Simulation summary

CsSnF3 [R3m, rhombohedral]; DFT-r2SCAN; crystal density 4.49 g/cm^3; E_compound − E_competing phases 57 meV atom⁻¹; cohesive energy Ec 3.97 eV per atom